{"compound": "splitting of chemisorbed SiH2F2 into adsorbed SiHF2 and a hydrogen adatom on Si-terminated NbSi2(10-12)", "method": "harmonic transition-state theory on r2SCAN+rVV10//rev-vdW-DF2", "remark": "the same calculation in rev-vdW-DF2 missed its lab check on barriers", "log10 of the forward rate coefficient in s⁻¹ at 200 °C": 12.7, "log10 of the forward rate coefficient in s⁻¹ at 300 °C": 12.8, "log10 of the forward rate coefficient in s⁻¹ at 400 °C": 12.9, "log₁₀(k_−1/s⁻¹), reverse step, per site with θ = 1 for each reacting adsorbate, T = 300 °C": 9.8, "log₁₀ of the surface reaction probability per collision from the gas phase at 300 °C": 0.0}
{"compound": "monoclinic O2Zr", "space_group": "P21/c, monoclinic", "system": "sulfur-on-oxygen substitution (S_O), 3-coordinate O site, mean O–Zr bond length 2.09 Å, spin-only moments 1 μB (charge +3) and 0 μB (charge +2), charge +2 in a higher-lying local minimum", "method": "DFT-HSE06", "remark": "it has rearranged away from the named sites; one charge is never the lowest (negative U)", "mass-weighted structural difference ΔQ = (Σ mi ΔR_i²)^½ between charge states +3 and +2 [amu^½ Å]": 2.38, "maximum atomic displacement between charge states +3 and +2 [angstrom]": 0.23}
{"compound": "hexafluorobutadiene adsorbed on bare rutile TiO2(110)", "system": "non-dissociative adsorption, θ = 0.87 nm⁻²", "method": "r2SCAN+rVV10", "remark": "not checked against measurements; the gap nearly closes, so it's sensitive to the cell and method; depends on the slab's thickness", "binding energy to the surface (negative if bound) [eV]": -1.59}
{"compound": "sinoite (N2OSi2)", "system": "iron-on-silicon substitution (Fe_Si), charge 0, spin 2, about C1 symmetry, nucleus: Si with 1 O at 1.61 Å and 3 N at 1.72 to 1.73 Å, 3.01 Å from the atom with the most spin", "method": "DFT-HSE06", "Voronoi spin population of the atom [electrons]": 0.013, "net s-electron spin within the atom's projector augmented-wave sphere [electrons]": 0.003, "p contribution to the site's PAW-sphere spin magnetisation [electrons]": 0.007, "d-orbital spin population in the atom's PAW sphere [electrons]": 0.002}
{"compound": "c-BN", "system": "interstitial boron (B_i), most stable geometry for each charge state", "method": "DFT-HSE06", "remark": "not checked against measurements", "relaxation volume ΔV_rel of the +1 charge state, Fermi energy at the valence band edge [Å³]": 11.0, "relaxation volume (charge state +1, electron reservoir at the CBM) [Å³]": 11.5, "min. slope of formation energy vs. (001) biaxial tensile strain across orientational variants of the defect, q = +1, EF = VBM [meV/%]": -552, "upper bound over defect orientations of the formation energy change per unit tensile biaxial strain in the (001) plane, charge +1, Fermi level at VBM [meV/%]": -189, "lowest slope of formation energy vs. tensile strain among defect orientations, uniaxial stress along [110], charge +1, Fermi level at the valence band maximum [meV/%]": -279, "max. dE_f/dε over orientations (uniaxial stress ∥ [110], tensile ε > 0, q = +1, EF = E_VBM) [meV/%]": -95}
{"compound": "initially clean Pt(111) after adsorption of 5.0 Br atoms per nm²", "system": "removal of one surface atom as Pt(g), 0.80 nm² surface cell", "method": "rev-vdW-DF2//r2SCAN+rVV10", "remark": "not checked against measurements; an upper bound", "energy cost of removal at the easiest site found, with any ligands abstracted from the surface [eV]": 6.23}
{"compound": "CHNH2* -> CNH2* + H* on δ-Ni2Si(100) with Ni termination, in the b < a < c setting", "method": "rev-vdW-DF2", "d(C–H) at the transition state for the bond being cleaved [angstrom]": 1.64, "TS imaginary mode frequency with a frozen slab (absolute value) [cm^-1]": 617, "net charge on the adsorbate at the saddle point (Bader partitioning) [e]": -0.14, "E_ZPE(TS) − E_ZPE(IS) [eV]": -0.17}
{"compound": "amorphous In-Ga-Zn-O (In:Ga:Zn = 3:1:2)", "system": "O atom (neighbours Zn at 1.97 Å (which has 5 O), In at 2.10 Å (5 O), In at 2.18 Å (5 O), In at 2.27 Å (5 O); 2.55 Å from the defect) at an O vacancy holding one H (charge +1; as H on metal; the missing O was bonded to 4 In; nearest metals In at 2.1 Å, In at 2.3 Å, In at 2.3 Å, In at 2.5 Å and Ga at 3.5 Å)", "method": "DFT-r2SCAN", "remark": "not checked against measurements; a learned potential made the glass; without the cell's charged background, about 0.2 eV higher per unit of positive charge; with the core hole its sign may differ", "initial-state O 1s core-level binding energy shift relative to the O average in the defect-free film [eV]": 0.25, "initial-state O 1s core-level shift (CLS) from the same atom's binding energy in the pristine structure [eV]": 0.49}
{"compound": "gas-phase dissociation AsHPh → AsPh + H", "method": "ωB97M-V//ωB97X-D3(BJ)", "remark": "not checked against measurements", "bond strength (BDE, 0 K) [eV]": 2.90}
{"compound": "a-Si3N4 with 4.3 NH2/nm² and 4.3 NH/nm²", "system": "reaction N-H* + RuCp2 → N-Ru(C5H5)* + CpH (RuCp2 = bis(cyclopentadienyl)ruthenium) at a full inhibitor layer of butanal (bound by butanal → C4H8O*; 0.9 per nm²), 1.16 nm² supercell, gas pressure 10 Pa", "method": "transition-state theory on HSE06-D3(BJ)//r2SCAN+rVV10", "remark": "not checked against measurements; its edge-sharing tetrahedra may be unusually reactive; one patch of a glass that a learned potential made; the slab has a lower form; with estimated vibrations", "log₁₀ of the net reaction rate per surface site (s⁻¹) at 150 °C, side reactions ignored": -20.4, "log₁₀ of the net reaction rate per surface site (s⁻¹) at 250 °C, side reactions ignored": -16.5, "log₁₀ of the net reaction rate per surface site (s⁻¹) at 350 °C, side reactions ignored": -14.0}
{"compound": "H_i point defect near the interface of a-HfO2 on a-SiO2", "system": "d = 4.0 Å from interface 2 into a-HfO2, bonding: 1 O (q = +1), 3 Hf (q = -1)", "method": "DFT-r2SCAN", "remark": "one site in one model; shallow levels aren't counted; its depth differs with its charge", "most stable defect charge state with the Fermi energy at the amorphous HfO2 valence-band edge [e]": 1, "q at EF = E_CBM of amorphous HfO2 [e]": -1}
{"compound": "one Ga atom adsorbed on clean p(2×2)-reconstructed Si(100) with asymmetric dimers", "method": "HSE06//r2SCAN+rVV10", "remark": "the same calculation in r2SCAN+rVV10 missed its lab check on barriers; may depend on the cell and k-mesh", "Ed (hopping, easiest direction) [eV]": 0.358, "ΔE_hop, second easiest direction [eV]": 0.492}
{"compound": "clean Co(0001)", "system": "full inhibitor layer of ethanol (bound by EtOH → C2H5O* + ½ H2), 1.47 nm² surface unit cell, packing density 5.4 molecules/nm²", "method": "RPBE//r2SCAN+rVV10", "remark": "r2SCAN+rVV10 missed its lab check on layers' densities and losses", "average ΔE of reaction per molecule [eV]": 0.30, "reaction energy of putting back the most weakly held molecule [eV]": 0.83}
{"compound": "aqueous conversion of [Ni(OH)2(H2O)4] (octahedral, triplet) to [Ni(OH)2(H2O)2] (square planar, triplet)", "system": "water gained or lost referenced to the liquid", "method": "r2SCAN-D4/SMD//B3LYP-D4 with no outer waters", "remark": "not checked against measurements", "standard ΔG at 25 °C [kJ/mol]": 11.1}
{"compound": "adsorbed Al(C2H5)3 on NiAl(110) (mixed Al/Ni termination, Cl precoverage 6.4 nm⁻²)", "system": "surface cell area 0.94 nm²", "method": "optB88-vdW//rev-vdW-DF2", "remark": "the same calculation in rev-vdW-DF2 missed its lab check on clean surfaces; the layer rearranges into a higher form than its reference, and a lower one may exist; it may split as it lands; the search may have missed a lower arrangement of the layer", "ΔE_ads (negative for stable adsorption) [eV]": -0.97}
{"compound": "V_O near the a-Al2O3/a-In3GaZn2O8 interface", "system": "at a depth of 4.2 Å in amorphous Al2O3 from interface 2, 3-fold coordinated by Al", "method": "DFT-r2SCAN", "remark": "one site in one model; not converged with the cell's size; an unsure charge correction; a lower structure may be missing; the same calculation in HSE06 missed its lab check", "U_eff (q = +1) [eV]": -0.85}
{"compound": "Al(C2H5)F adsorbed on Al/Co-terminated CoAl(110)", "method": "optB88-vdW//rev-vdW-DF2", "remark": "the same calculation in rev-vdW-DF2 missed its lab check", "E_f (vs. Al(s), CH4(g), HF(g), H2(g)) [eV]": -1.84}
{"compound": "quartz (O2Si)", "space_group": "P3221, trigonal", "system": "magnesium–hydrogen defect pair (Mg_Si–H_i), total magnetic moment 1 μB for q = 0 and 0 μB for q = -1", "method": "DD-r2SCAN", "(0/−) acceptor level above the valence band [eV]": 3.68, "(0/−) acceptor level below the conduction band [eV]": 6.90}
{"compound": "diamond (C)", "system": "interstitial titanium (Ti_i), Δμi = 0 for all elements, relative to the elemental phases", "method": "r2SCAN with HSE06 band edges", "remark": "a lower state may be missing; not converged with the cell's size; not checked against measurements", "defect formation energy E^f for a mid-gap Fermi level [eV]": 17.10, "favored charge state for the Fermi level at the gap center [e]": 0.00}
{"compound": "PH2 adsorbed on Rh(211)", "method": "optB88-vdW//rev-vdW-DF2", "remark": "the same calculation in rev-vdW-DF2 missed its lab check; some starts fell apart, so it may be short-lived", "formation energy referenced to gas-phase PH3 and H2 [eV]": -2.07}
{"compound": "gaseous PtBr(CO)2", "system": "name: bromodicarbonylplatinum", "method": "ωB97M-V//ωB97X-D3(BJ)", "ΔE for cation relaxation from the neutral equilibrium structure [eV]": -0.34, "energy of the relaxed anion relative to the anion at the neutral geometry [eV]": -0.78}
{"compound": "second intermediate in the aqueous cleavage of the Si-Si bond of Si(GeH3)(SiH3)(OH)-SiH3 (a cluster model of SiGe) by OH⁻", "system": "3 further explicit waters, etchant at 1 mol/L, associative path; at this point: with the bond broken and a new group on the center", "method": "B3LYP-D4/C-PCM", "Si-Si bond distance (bond to the leaving group) [angstrom]": 4.102}
{"compound": "AlH3 on Cu(111)", "method": "rev-vdW-DF2", "remark": "this method missed its lab check on binding energies; some starts fell apart, so it may be short-lived", "ΔG_ads (harmonic approximation, 200 °C, 10 Pa) [eV]": -0.59, "ΔG_ads (harmonic approximation, 300 °C, 10 Pa) [eV]": -0.36, "ΔG_ads (harmonic approximation, 400 °C, 10 Pa) [eV]": -0.12}
{"compound": "hydroxylated hexagonal La2O3(0001), with 10.0 OH per nm²", "system": "reaction O-H* + AlMe2(OiPr) → O-AlMe(OiPr)* + CH4 (first ligand exchange), 1.20 nm² cell", "method": "r2SCAN+rVV10", "Bader charge on the reacting O atom in the transition state [e]": -1.46, "Bader charge on the reacting H atom in the transition state [e]": 0.52, "Bader charge on the reacting Al atom in the transition state [e]": 2.51, "Bader charge on the reacting C atom in the transition state [e]": -0.52}